r2SCAN meta-GGA predicts that the Σ3 (112)[1-10] symmetric tilt grain boundary in bcc Fe (remark: not checked against measurements) has an energy per unit area to cleave the defect-free crystal along the boundary planes of 5.14 J m-2.